Computed values

Compound & Symmetry & System & Functional & Calculated band gap [eV] \\
\hline
Y$_2$Cu$_2$In & Immm & lattice parameters set to Y$_2$Ir$_2$In values & HISS & 0.0 \\
HfPdSi & Pnma & - & PBEsol+DMFT & 0.0 \\